[rev-vdW-DF2] Ru in place of one Si atom 5.6 Å below the Si-terminated ZrSi2(021) surface, axes c < a < b, Ru relaxes off the site: distance from Ru to the nearest Zr = 2.84 Å